## OH-terminated α-Al₂O₃(0001) with a bridging-OH coverage of 15.3 per nm², reaction O-H* + O-Co(C5H5)* → (O)2Co* + CpH (later ligand exchange; following O-H* + CoCp2 → O-Co(C5H5)* + CpH; the grafted Co is bonded to one O and two OH of the surface), surface supercell of 1.37 nm²
RPBE//r2SCAN+rVV10 results
remark: not checked against measurements; its electronic state is in doubt; the initial surface has a lower form; the reference surface isn't in its lowest form; the surface rearranged as it relaxed
reaction energy to infinitely separated products (best site among those sampled): 1.17 eV